{"compound": "YAsO", "space_group": "Imm2", "system": "(100) surface, 5.9 Å film", "method": "LDA", "remark": "doubtful: the cell's symmetry or starting geometry may have kept it from a lower structure", "density of states within about 0.2 eV of the Fermi level [states/eV per atom]": 0.235}
{"compound": "monoclinic Ac₂ZnMnO₆", "space_group": "C2/m, No. 12", "system": "neutral F interstitial (Fᵢ), 30-atom supercell, referenced to the pure elements", "method": "optPBE-vdW", "remark": "doubtful: it includes the strain energy of another functional's geometry", "formation energy [eV]": 0.99}
{"compound": "BiInNi2O6", "space_group": "R3", "system": "Pb substituting for Bi, 1 in 4", "method": "AM05+U", "density of states within about 0.4 eV of the Fermi level [states/eV per atom]": 0.316, "spin polarisation near the Fermi level [%]": 46.69, "net spin moment of the cell [μB]": 9.484, "largest spin moment on one atom [μB]": 1.636}
{"compound": "CsKSiH6", "space_group": "F-43m", "system": "Sb substituting for Si, 1 in 8", "method": "HSE06", "computed widest gap near the Fermi level [eV]": 2.158, "largest spin moment on one atom [μB]": 0.071}
{"compound": "K2GeF6", "space_group": "Fm-3m", "system": "(111) surface, 14.2 Å film", "method": "r2SCAN", "electron affinity [eV]": 1.18}
{"compound": "monoclinic ordered SnS₀.₅SeTe₀.₅", "space_group": "C2/m, No. 12", "system": "neutral Se monovacancy (V_Se), 24-atom supercell, referenced to the pure elements", "method": "r2SCAN", "formation energy [eV]": 1.22}
{"compound": "hP6-tungsten diboride(101̄0) surface", "system": "slab thickness = 5.0 Å", "method": "r2SCAN", "surface energy [J/m²]": 2.73}
{"compound": "CrAl8", "space_group": "I4/mmm", "system": "(001) surface, 5.9 Å film", "method": "HSE06", "work function [eV]": 4.46}